Computed values

Task: estimate the DFT (r2SCAN) result for Ba2Au5Ge2 (P4/mmm).
Answer: reflectance at 450 nm 32 %, reflectance at 550 nm 47 %, reflectance at 633 nm 51 % and reflectance at 650 nm 51 %

Q: What does r2SCAN+rVV10 shifted to the HSE06 gap give for CdCON2H4Cl2 (#2)?
A: The energy at which direct absorption first reaches 1 per micrometre is 5.88 eV, the calculated energy difference ΔE (absorption onset minus band gap) is 0.63 eV, the energy at which direct absorption first reaches 10 per micrometre is 6.55 eV, the linear absorption coefficient (direct transitions, 589 nm) is 0.00 per μm and the photovoltaic efficiency limit of a 0.5 μm film from direct optical transitions is 0.0 %.